Computed values

monoclinic PtPdIn (010) [#12], d_slab = 8.2 Å; DFT (PBEsol); surface energy per unit area: 1.6 J/m²